Simulation summary

TPSS predicts that GaB3As4 [P-43m] has a mixing energy relative to GaAs and BAs in the F-43m structure of 175.9 meV/atom.